- a shorted capacitor of polar (Pca21) Hf0.5Zr0.5O2 (111) between Ru(0001) electrodes, 6 cation planes thick, ordered alloy, hcp Ru strained to fit the film, abrupt single-domain model, polarization counted from cubic fluorite, polarized from bottom to top, with one added H atom in the top electrode, one per 45 Å², neutral cell: PBEsol with a finer k-mesh on r²SCAN+rVV10 geometries (remark: not checked against measurements) formation energy of the added H (relative to H2 at 0 K, uncorrected) -0.04 eV